Calculated properties

Task: estimate the r²SCAN on HSE06 geometries result for the N_{O} defect in o-HfO2 (Pca21) (charge +2, spin 1/2, on the O site with 3 Hf at a mean 2.10 Å, about C1 symmetry, nucleus: Hf with 6 O at 1.99 to 2.28 Å and 1 N at 2.10 Å, 2.1 Å from the atom with the most spin) (remark: the electron may be partly the host's own; the isotropic part lacks core polarization).
Answer: isotropic component of the ¹⁷⁷Hf hyperfine tensor -17.5 MHz and axial hyperfine constant b of hafnium-177 with A∥ = a + 2b 2.13 MHz